Crystal; Space group; System; Functional; 600 K Seebeck coefficient when doped to 1e+18 carriers per cubic centimeter [uV/K]; 600 K Seebeck coefficient when doped to 1e+19 carriers per cubic centimeter [uV/K]; 600 K Seebeck coefficient when doped to 1e+20 carriers per cubic centimeter [uV/K]; 600 K Seebeck coefficient when doped to 1e+21 carriers per cubic centimeter [uV/K]
orthorhombic LaInO₃; Imma, No. 74; free holes; r²SCAN + SOC; 728; 530; 335; 166